According to r2SCAN+rVV10, a free-standing β-Ga2O3 (-201) slab (C2/m phase) with 8 cation layers (bare slab, Miller indices for a 12.2 × 3.0 × 5.8 Å cell) (remark: not checked against measurements; the k-mesh can miss a band edge) has a χ (bulk CBM, two-surface average) of 5.40 eV. According to PBEsol, the band of the rock of CH2 bonded to C and Si (the higher in wavenumber of 2 such; one mode per cell) at the reacting site after the step O-H* + Si(nPr)(OMe)3 → O-Si(nPr)(OMe)2* + MeOH on amorphous SiO2 slab bearing 4.1 OH per square nanometer of surface (1.5 nm² per periodic cell) (remark: such values missed their lab check in r2SCAN+rVV10; one small patch, and a learned potential made the glass; the product may have lower forms) has a wave number (harmonic) of 794 1/cm.